With BEEF-vdW, we obtain for a neutral cobalt vacancy defect in Sc2Co6B (Fm-3m, No. 225) (calculated in a cell of 36 atoms) a near-Fermi-level density of states (DOS, window half-width ≈ 0.4 eV) of 1.163 states/eV per atom and a maximum local spin moment of 0.970 μB.
Calculations on a neutral Ta vacancy in Ta2W2MoRu5 (P2/m) (30-atom cell) with r2SCAN+SOC yield a near-Fermi-level density of states (DOS, window half-width ≈ 0.4 eV) of 0.486 states/eV per atom.
Calculations on HoCu2In (Fm-3m, No. 225) with r2SCAN yield a near-Fermi-level density of states (DOS, window half-width ≈ 0.2 eV) of 2.038 states/eV per atom, a Fermi velocity averaged over the Fermi surface of 1.458 10⁵ m/s, a DOS spin polarization near EF of -79.94 % and a maximum local spin moment of 3.598 μB.
Calculations on YZnSn (P63/mmc, No. 194) with HSE06 yield a near-Fermi-level density of states (DOS, window half-width ≈ 0.4 eV) of 0.152 states/eV per atom.